Computed values

Formula & Symmetry & Functional & Result \\
\hline
GaAlGeSiAs2 & P3m1 & HSE06 & HSE06 Fermi surface complexity factor for electrons 9.4; smallest principal electron effective mass (HSE06) 0.28 m₀; effective mass m* of electrons along the axis of largest mass from the HSE06 hybrid functional 2.52 m₀; minimum vertical separation between the two lowest conduction bands near the CBM (HSE06) 0.42 eV; assured HSE06 conduction-band complexity factor 9.4; assured electron DOS mass m$_{de}$ calculated with the HSE06 hybrid functional 1.75 m₀ \\
AlAs$_2$GaSi$_2$ & No. 31 & HSE06 & HSE06 Fermi surface complexity factor for electrons 4; smallest principal electron effective mass (HSE06) 0.12 m₀; effective mass m* of electrons along the axis of largest mass from the HSE06 hybrid functional 12.93 m₀; minimum vertical separation between the two lowest conduction bands near the CBM (HSE06) 0.10 eV; assured HSE06 conduction-band complexity factor 4; assured electron DOS mass m$_{de}$ calculated with the HSE06 hybrid functional 0.85 m₀ \\
SbScSe$_3$ & No. 160 & HSE06 & HSE06 Fermi surface complexity factor for electrons 1.4; smallest principal electron effective mass (HSE06) 0.46 m₀; effective mass m* of electrons along the axis of largest mass from the HSE06 hybrid functional 0.90 m₀; minimum vertical separation between the two lowest conduction bands near the CBM (HSE06) 0.50 eV; assured HSE06 conduction-band complexity factor 1.4; assured electron DOS mass m$_{de}$ calculated with the HSE06 hybrid functional 0.68 m₀ \\
Tl2SrTe2 & P-3m1 & HSE06 & HSE06 Fermi surface complexity factor for electrons 1.9; smallest principal electron effective mass (HSE06) 0.40 m₀; effective mass m* of electrons along the axis of largest mass from the HSE06 hybrid functional 0.42 m₀; minimum vertical separation between the two lowest conduction bands near the CBM (HSE06) 1.19 eV; assured HSE06 conduction-band complexity factor 1.9; assured electron DOS mass m$_{de}$ calculated with the HSE06 hybrid functional 0.63 m₀ \\
GeTe$_2$ & No. 122 & HSE06 & HSE06 Fermi surface complexity factor for electrons 1.8; smallest principal electron effective mass (HSE06) 0.44 m₀; effective mass m* of electrons along the axis of largest mass from the HSE06 hybrid functional 0.45 m₀; minimum vertical separation between the two lowest conduction bands near the CBM (HSE06) 0.00 eV; assured HSE06 conduction-band complexity factor 1.8; assured electron DOS mass m$_{de}$ calculated with the HSE06 hybrid functional 0.67 m₀ \\
Mg$_3$SSe$_2$ & No. 194 & HSE06 & HSE06 Fermi surface complexity factor for electrons 3.6; smallest principal electron effective mass (HSE06) 0.35 m₀; effective mass m* of electrons along the axis of largest mass from the HSE06 hybrid functional 0.78 m₀; minimum vertical separation between the two lowest conduction bands near the CBM (HSE06) 0.11 eV; assured HSE06 conduction-band complexity factor 3.6; assured electron DOS mass m$_{de}$ calculated with the HSE06 hybrid functional 1.00 m₀ \\
BOPZn & No. 160 & HSE06 & HSE06 Fermi surface complexity factor for electrons 1.1; smallest principal electron effective mass (HSE06) 0.18 m₀; effective mass m* of electrons along the axis of largest mass from the HSE06 hybrid functional 0.43 m₀; assured HSE06 conduction-band complexity factor 1.1; assured electron DOS mass m$_{de}$ calculated with the HSE06 hybrid functional 0.32 m₀; minimum direct CB1–CB2 splitting near the CBM (HSE06, up to 5 eV) 4.47 eV \\
PSi & No. 194 & HSE06 & HSE06 Fermi surface complexity factor for electrons 16.4; smallest principal electron effective mass (HSE06) 0.25 m₀; effective mass m* of electrons along the axis of largest mass from the HSE06 hybrid functional 1.99 m₀; minimum vertical separation between the two lowest conduction bands near the CBM (HSE06) 0.00 eV; assured HSE06 conduction-band complexity factor 16.4; assured electron DOS mass m$_{de}$ calculated with the HSE06 hybrid functional 2.26 m₀ \\
Al$_2$C$_5$N$_2$Si$_5$ & No. 160 & HSE06 & HSE06 Fermi surface complexity factor for electrons 3.4; smallest principal electron effective mass (HSE06) 0.31 m₀; effective mass m* of electrons along the axis of largest mass from the HSE06 hybrid functional 0.73 m₀; minimum vertical separation between the two lowest conduction bands near the CBM (HSE06) 0.86 eV; assured HSE06 conduction-band complexity factor 3.4; assured electron DOS mass m$_{de}$ calculated with the HSE06 hybrid functional 0.87 m₀ \\
AsGaGeLaO$_2$YZn & No. 160 & HSE06 & HSE06 Fermi surface complexity factor for electrons 7.5; smallest principal electron effective mass (HSE06) 0.25 m₀; effective mass m* of electrons along the axis of largest mass from the HSE06 hybrid functional 2.00 m₀; minimum vertical separation between the two lowest conduction bands near the CBM (HSE06) 0.60 eV; assured HSE06 conduction-band complexity factor 7.5; assured electron DOS mass m$_{de}$ calculated with the HSE06 hybrid functional 1.36 m₀ \\
AlCOSc & No. 156 & HSE06 & HSE06 Fermi surface complexity factor for electrons 7; smallest principal electron effective mass (HSE06) 0.41 m₀; effective mass m* of electrons along the axis of largest mass from the HSE06 hybrid functional 3.36 m₀; assured HSE06 conduction-band complexity factor 7; assured electron DOS mass m$_{de}$ calculated with the HSE06 hybrid functional 2.11 m₀; minimum direct CB1–CB2 splitting near the CBM (HSE06, up to 5 eV) 3.18 eV \\
chalcopyrite As$_2$BeSi & No. 122 & HSE06 & HSE06 Fermi surface complexity factor for electrons 4.4; smallest principal electron effective mass (HSE06) 0.32 m₀; effective mass m* of electrons along the axis of largest mass from the HSE06 hybrid functional 0.38 m₀; minimum vertical separation between the two lowest conduction bands near the CBM (HSE06) 0.00 eV; assured HSE06 conduction-band complexity factor 1.5; assured electron DOS mass m$_{de}$ calculated with the HSE06 hybrid functional 0.45 m₀ \\
SSiTe & No. 14 & HSE06 & HSE06 Fermi surface complexity factor for electrons 4.3; smallest principal electron effective mass (HSE06) 0.47 m₀; effective mass m* of electrons along the axis of largest mass from the HSE06 hybrid functional 1.57 m₀; minimum vertical separation between the two lowest conduction bands near the CBM (HSE06) 0.00 eV; assured HSE06 conduction-band complexity factor 4.3; assured electron DOS mass m$_{de}$ calculated with the HSE06 hybrid functional 1.90 m₀ \\
ScSe$_2$Tl & No. 166 & HSE06 & HSE06 Fermi surface complexity factor for electrons 3.2; smallest principal electron effective mass (HSE06) 0.69 m₀; effective mass m* of electrons along the axis of largest mass from the HSE06 hybrid functional 0.99 m₀; minimum vertical separation between the two lowest conduction bands near the CBM (HSE06) 0.32 eV; assured HSE06 conduction-band complexity factor 3.2; assured electron DOS mass m$_{de}$ calculated with the HSE06 hybrid functional 1.86 m₀ \\
BeP$_2$Sn & No. 115 & HSE06 & HSE06 Fermi surface complexity factor for electrons 1; smallest principal electron effective mass (HSE06) 0.20 m₀; effective mass m* of electrons along the axis of largest mass from the HSE06 hybrid functional 0.35 m₀; minimum vertical separation between the two lowest conduction bands near the CBM (HSE06) 0.66 eV; assured HSE06 conduction-band complexity factor 1; assured electron DOS mass m$_{de}$ calculated with the HSE06 hybrid functional 0.28 m₀ \\
As$_2$Cl$_2$Mg & No. 166 & HSE06 & HSE06 Fermi surface complexity factor for electrons 18.3; smallest principal electron effective mass (HSE06) 0.23 m₀; effective mass m* of electrons along the axis of largest mass from the HSE06 hybrid functional 5.55 m₀; minimum vertical separation between the two lowest conduction bands near the CBM (HSE06) 1.73 eV; assured HSE06 conduction-band complexity factor 18.3; assured electron DOS mass m$_{de}$ calculated with the HSE06 hybrid functional 2.37 m₀ \\